an extra Rh atom in amorphous Al2SiO5, charge 0, mean over cells by r²SCAN (remark: not checked against measurements; a learned potential made the glass) → overall barrier to travel 10 Å from the most stable position 1.97 eV
an extra Ga atom in amorphous Ga2O3, charge +3, mean over cells by r2SCAN+rVV10 on r2SCAN geometries (remark: not checked against measurements; a learned potential made the glass; a lower path may be missing) → overall barrier to travel 10 Å from the most stable position 3.20 eV
interstitial Zn in a-Si:H with 10 at.% H, q = 0, mean over supercells by r²SCAN (remark: not checked against measurements; a learned potential made the glass; a saddle is unconfirmed; a lower path may be missing; may be too low, as a lower state was found) → overall barrier to travel 10 Å from the most stable position 1.91 eV
interstitial Rh in amorphous TeO₂, q = +1, mean over supercells by r2SCAN+rVV10 on r2SCAN geometries (remark: not checked against measurements; a learned potential made the glass; a lower path may be missing) → overall barrier to travel 10 Å from the most stable position 2.49 eV
an extra Nb atom in amorphous InGaZnO4, charge +5, mean over cells by r2SCAN+rVV10 on r2SCAN geometries (remark: not checked against measurements; a learned potential made the glass; a saddle is unconfirmed; a lower path may be missing) → overall barrier to travel 10 Å from the most stable position 5.02 eV
interstitial Mo in amorphous Ta₃N₅, q = +6, mean over supercells by DD-PBE0 on r2SCAN geometries (remark: not checked against measurements; a learned potential made the glass; a lower path may be missing) → overall barrier to travel 10 Å from the most stable position 5.35 eV
interstitial Mo in amorphous Y₂Si₂O₇, q = +2, mean over supercells by DD-PBE0 on r2SCAN geometries (remark: not checked against measurements; a learned potential made the glass; a lower path may be missing) → overall barrier to travel 10 Å from the most stable position 3.36 eV
interstitial Mo in organosilicate glass (SiCOH) with CH₂ making up a quarter of the inter-silicon bridges, q = 0, mean over supercells by r2SCAN+rVV10 on r2SCAN geometries (remark: not checked against measurements; the glass is a bond-switching model; a lower path may be missing) → overall barrier to travel 10 Å from the most stable position 2.48 eV
interstitial Ni in amorphous TiSi₂O₆, q = 0, mean over supercells by HSE06 on r2SCAN geometries (remark: not checked against measurements; a learned potential made the glass; an electronic state is unsure) → overall barrier to travel 10 Å from the most stable position 1.40 eV
interstitial Ni in amorphous GeSe, q = +1, mean over supercells by DD-PBE0 on r2SCAN geometries (remark: not checked against measurements; a learned potential made the glass; charge or spin leaves the guest in some cells) → overall barrier to travel 10 Å from the most stable position 1.25 eV
one Ni interstitial in organosilicate glass (SiCOH) with one CH3 per Si, q = +1, mean over supercells by PBEsol on r2SCAN geometries (remark: not checked against measurements; the glass is a bond-switching model) → overall barrier to travel 10 Å from the most stable position 0.89 eV
interstitial Ru in amorphous SrTiO₃, q = 0, mean over supercells by PBEsol on r2SCAN geometries (remark: not checked against measurements; a learned potential made the glass; a lower path may be missing) → overall barrier to travel 10 Å from the most stable position 2.85 eV
interstitial Ni in amorphous Y₂Si₂O₇, q = 0, mean over supercells by HSE06 on r2SCAN geometries (remark: not checked against measurements; a learned potential made the glass; may be too low, as a lower state was found) → overall barrier to travel 10 Å from the most stable position 1.66 eV
one W interstitial in organosilicate glass (SiCOH) with one CH3 per Si, q = 0, mean over supercells by r²SCAN (remark: not checked against measurements; the glass is a bond-switching model; a saddle is unconfirmed; a lower path may be missing; an electronic state is unsure) → overall barrier to travel 10 Å from the most stable position 4.52 eV
an extra Ti atom in organosilicate glass (SiCOH) with CH2 as a quarter of its bridges, charge 0, mean over cells by HSE06 on r2SCAN geometries (remark: not checked against measurements; the glass is a bond-switching model; a lower path may be missing) → overall barrier to travel 10 Å from the most stable position 2.63 eV
interstitial Pt in amorphous Si₃N₄, q = 0, mean over supercells by PBEsol on r2SCAN geometries (remark: not checked against measurements; a learned potential made the glass; the guest binds to a flaw of the glass in some cells; a lower path may be missing; the glass settles at the lowest site, which raises the barrier) → overall barrier to travel 10 Å from the most stable position 3.57 eV